{"compound": "ZrCoSi", "space_group": "P6̄2m, No. 189", "system": "(112̄1) surface, spin-paired calculation", "method": "DFT (PBEsol)", "surface energy [J/m²]": 2.18}
{"compound": "MnIn2I4", "space_group": "I-42m", "system": "(001) surface", "method": "r2SCAN+U+rVV10", "surface energy [J/m²]": 0.16}
{"compound": "SbTe₂", "space_group": "P3̄m1, No. 164", "system": "(011̄3) surface", "method": "r2SCAN+D4", "surface energy [J/m²]": 0.20}
{"compound": "K₂La₅In₂Te₆", "space_group": "P6₃mc, No. 186", "system": "(0001) surface", "method": "r2SCAN+rVV10", "surface energy [J/m²]": 0.48}
{"compound": "ReTe₃", "space_group": "I4mm, No. 107", "system": "(101) surface", "method": "r2SCAN+rVV10", "surface energy [J/m²]": 0.10}
{"compound": "Zn₇Ge(SH)₈Cl₈", "space_group": "P1, No. 1", "system": "(011) surface", "method": "r2SCAN meta-GGA", "remark": "may be polar", "surface energy [J/m²]": 0.30}
{"compound": "ScW₃B₄", "space_group": "Amm2, No. 38", "system": "(211) surface", "method": "DFT (PBEsol)", "surface energy [J/m²]": 2.95}
{"compound": "VSeS", "space_group": "Imma, No. 74", "system": "(001) surface", "method": "r2SCAN meta-GGA", "remark": "perhaps lowered by a distortion", "surface energy [J/m²]": 0.17}
{"compound": "MgZnHfS₄", "space_group": "P4₁22, No. 91", "system": "(001) surface", "method": "r2SCAN+rVV10", "surface energy [J/m²]": 0.74}
{"compound": "BaSrCaH₄F₂", "space_group": "I4mm, No. 107", "system": "(100) surface", "method": "r2SCAN meta-GGA", "surface energy [J/m²]": 0.50}
{"compound": "Cs₂PbSe₂", "space_group": "P2₁/c, No. 14", "system": "(110) surface", "method": "r2SCAN+rVV10", "surface energy [J/m²]": 0.25}
{"compound": "Sc₈InS₄", "space_group": "I4/m, No. 87", "system": "(211) surface", "method": "r2SCAN meta-GGA", "surface energy [J/m²]": 1.11}